First-principles data

the (013) orthorhombic NbMnP surface (space group Pnma) was studied in r²SCAN, where its surface energy γ equals 2.03 J/m^2.
The (100) surface of MnAuSn (space group F-43m) was studied in r²SCAN, where its surface energy γ equals 1.04 J/m^2.
the (100) tetragonal PbB$_{2}$Se$_{4}$ surface (space group I422) was studied in r²SCAN, where its surface energy γ equals 0.24 J/m^2.
the (311) cubic HgIn$_{2}$S$_{4}$ surface (space group Fd-3m) was studied in r²SCAN+rVV10, where its surface energy γ equals 0.63 J/m^2.
The (10-13) surface of CaZrAu2Ga2 (space group P-6m2, no. 187) was studied in r²SCAN, where its surface energy γ equals 1.24 J/m^2.
Within r²SCAN, the (01-12) rhombohedral Nd$_{2}$Au$_{2}$Zn$_{15}$ surface (space group R-3m) is found to have a surface energy γ of 1.22 J/m^2.
Within r²SCAN, the (010) orthorhombic TiTa$_{3}$Si$_{2}$ surface (space group Fmm2) is found to have a surface energy γ of 3.02 J/m^2.
Within r²SCAN, the (110) surface of Mg3CdS4 (space group P-43m) is found to have a surface energy γ of 0.63 J/m^2.
the (041) orthorhombic Hf$_{2}$ZnAl$_{5}$ surface (space group Pbam) was studied in r²SCAN, where its surface energy γ equals 1.38 J/m^2.
Within r²SCAN+rVV10, the (11-2) surface of Na3BN2 (space group P21/c) is found to have a surface energy γ of 0.73 J/m^2.
Within r²SCAN+rVV10, the (001) orthorhombic Cu$_{2}$MnTe$_{3}$ surface (space group Pmmn) is found to have a surface energy γ of 0.20 J/m^2.
The (110) surface of K2GeAs2 (space group Ibam) was studied in r²SCAN, where its surface energy γ equals 0.26 J/m^2.
Within r²SCAN, the (100) surface of Mg4Al3Os(HPO4)4(PO4)4·8H2O (space group P1) (remark: may be polar) is found to have a surface energy γ of 0.64 J/m^2.
The (112) surface of NbSi (space group Cmcm) was studied in r²SCAN+rVV10, where its surface energy γ equals 2.04 J/m^2.
the (103) tetragonal Ag$_{2}$MgSiSe$_{4}$ surface (space group I-42m) was studied in r²SCAN, where its surface energy γ equals 0.39 J/m^2.
Within r²SCAN+rVV10, the (010) monoclinic HgN$_{3}$ surface (space group P2$_{1}$/c) is found to have a surface energy γ of 0.33 J/m^2.
Within r²SCAN, the (100) surface of EuAu2Hg (space group Cmcm) is found to have a surface energy γ of 0.63 J/m^2.
The (20-21) surface of RuBe2 (space group P63/mmc) was studied in r²SCAN, where its surface energy γ equals 2.69 J/m^2.
the (11-20) rhombohedral Bi$_{3}$InS$_{6}$ surface (space group R3m) was studied in r²SCAN+rVV10, where its surface energy γ equals 0.61 J/m^2.
the (111) cubic Sr$_{16}$Co$_{7}$InNb$_{8}$O$_{48}$ surface (space group Fm-3m) (ISPIN = 1) was studied in r²SCAN+U, where its surface energy γ equals 1.76 J/m^2.
the (021) monoclinic PbSn$_{3}$O$_{5}$ surface (space group P2$_{1}$) was studied in r²SCAN (remark: may be polar), where its surface energy γ equals 0.05 J/m^2.
the (110) orthorhombic Cd$_{2}$ZnSe$_{2}$S surface (space group Cmc2$_{1}$) was studied in r²SCAN+rVV10, where its surface energy γ equals 0.49 J/m^2.
the (011) orthorhombic ScNiCu surface (space group Imma) (ISPIN = 1) was studied in r²SCAN, where its surface energy γ equals 1.82 J/m^2.
the (20-3) monoclinic Sb$_{4}$As$_{2}$Se$_{3}$ surface (space group C2/m) was studied in r²SCAN+rVV10, where its surface energy γ equals 0.29 J/m^2.